1. fluorine-doped 2H-MoTe$_2$ (P63/mmc) at a doping level of 5.4×10²⁰ atoms/cm³ (2.08% Te-site substitution), bulk layered crystal, periodic array of neutral dopants, at the undoped r2SCAN+rVV10 lattice, site symmetry m, no spin-orbit coupling: r²SCAN on r²SCAN+rVV10 geometries (remark: not checked against measurements; another form is close in energy, and other methods may prefer it) F share of the CB edge 0.7 %, difference in conduction band edge energy between spin channels (minority minus majority) -0.001 eV